Simulation summary

When Ga4NP3 in R3m is calculated with PET-MAD-S 1.6 (machine-learned potential), the incompressibility is 94 GPa. When PtNiGeSi in P21/m is calculated with r²SCAN (remark: doubtful: it includes the strain energy of another functional's geometry), the formation energy is -0.5 eV per atom.